Calculated properties

Ni7As2Te (space group I4/mmm, tetragonal), (100) surface, 5.7 Å thick film by r²SCAN → surface energy 1.19 J/m²
CaPS3 (space group R-3), sheet, 3 layers by HISS → electron affinity 3.53 eV
ZrTeS4 (space group P2/m), sheet, 1 layer by HSE06+BSE → binding energy of the lowest direct exciton 0.479 eV, energy of the lowest bright exciton 1.367 eV
platinum monosulfide (PtS) (space group P4_2/m, tetragonal), substitutional Ca impurity at the Pt site (site 1 of 3), substitution level 1/16 by DSH → theoretical widest gap near the Fermi level 1.009 eV, theoretical gap between filled and empty levels 1.009 eV [experimental value: undoped PtS (P42/mmc): optical gap 0.8 eV (300 K, direct)]
In2GaSb3 (space group P3m1, trigonal), substitutional Hg impurity at the Ga site (site 1 of 2), substitution level 1/8 by rev-vdW-DF2 (remark: doubtful: it includes the strain energy of another functional's geometry) → substitution energy 0.67 eV
BaCa3Au2O4Cl2 (space group Pm, monoclinic) by HSE → elastic Debye temperature 240.5 K
hexagonal iron germanide, (10-11) surface, 4.8 Å thick film by HSE12s → density of states within about 0.2 eV of the Fermi level 0.338 states/eV per atom, spin polarisation near the Fermi level 51.87 %, largest spin moment on one atom 3.058 μB
ordered Ga0.625Al0.375As (space group P-4m2, tetragonal), substitutional Bi impurity at the As site (next to 1 Al and 3 Ga), substitution level 1/32 by r²SCAN → theoretical widest gap near the Fermi level 1.265 eV, theoretical gap between filled and empty levels 1.265 eV